Computed values

r2SCAN+rVV10 run on 2×1 reconstruction of the clean Si(001) surface, reaction AsH3(g) → AsH2* + H* (dissociative adsorption; AsH2 goes to the Si atom and H to the Sn atom) at the two atoms of one dimer (bare Si and bare Sn), 2.36 nm² cell finished: r(As-Si), bond formed, in the product geometry = 2.38 Å, r(H-Sn), bond formed, in the product geometry = 1.72 Å
r²SCAN run on C at the coincidence boundary between Cu (111) and hexagonal wurtzite AlN (000-1) terminated by N, substituting for Cu 0.5 Å from the interface plane, one solute atom per 0.72 nm², matched at 13:9 surface cells, rotated by 13.9°, AlN strained by -2.2% and -2.2% (remark: not checked against measurements; an idealized interface, with no sites tried inside the AlN; the solute relaxes over 1 Å off that site) finished: segregation energy with respect to the interstitial solute in bulk Cu (negative if bound) = -0.28 eV
HSE06 on r2SCAN geometries run on non-crystalline In–Ga–Zn oxide with [In]:[Ga]:[Zn] = 1:1:2, O atom (bonded to 1 In and 3 Zn at 2.01 to 2.11 Å), defect-free, quenched sample 4 (remark: such values missed their lab check; a learned potential made the glass) finished: ¹⁷O quadrupole coupling C_Q (eQV_zz/h) = -3.44 MHz
ωB97M-V/C-PCM//B3LYP-D4 run on Si-O bond-breaking step in wet etching of low-k SiCOH (modeled by the Si(CH3)(OH)2-OSiH3 cluster) by aqueous NH2O⁻, 3 further explicit waters, etchant at 1 mol/L, associative path (remark: this method missed its lab check; the change with temperature is unreliable) finished: log10 of the pseudo-first-order Eyring rate constant per bond in s⁻¹ at 80 °C and 1 mol/L etchant = 4.1
r²SCAN run on amorphous InGaZnO4 of low density (4.75 g/cm³), 12 O atoms (those within 4 Å of the defect) at an O vacancy holding one H (charge -1; as H on metal; the missing O was bonded to 1 Ga and 3 Zn; nearest metals Ga at 1.7 Å, Zn at 1.8 Å, Zn at 2.1 Å, Ga at 3.7 Å and In at 3.7 Å) (remark: not checked against measurements; a learned potential made the glass; it may ionize in a larger cell; metals trap two of the electrons, and in HSE06 such forms are almost never as stable as charge +1; without the cell's charged background, about 0.2 eV higher per unit of positive charge) finished: mean O 1s ΔBE (initial state, same atoms, defective minus defect-free) = 0.00 eV
GGA-PBEsol run on Pca2_1 Hf0.5Zr0.5O2:(La,Ce) with 6.25% La and 3.12% Ce on the cation sublattice and 1.56% charge-compensating V_O on the O sublattice, stress-free, one quasi-random Zr15Hf14La2CeO63 cell (remark: not checked against measurements) finished: mean optical dielectric constant = 5.38
B3LYP-D4/C-PCM run on third intermediate in the aqueous cleavage of the Si-O bond of Si(OSiH3)F2-OSiH3 (a cluster model of SiO2) by HF, 4 further explicit waters, etchant at 1 mol/L, associative path; at this point: adduct finished: internuclear distance of the scissile Si–O bond to the leaving group = 1.903 Å
RPBE//rev-vdW-DF2 run on surface reaction cyclo[CCCHCHCHCH](a) → CCHCHCHCHC(a) on the Ru(0001) facet (remark: not checked against measurements) finished: reaction energy E_rxn, non-interacting separate adsorbates = -0.40 eV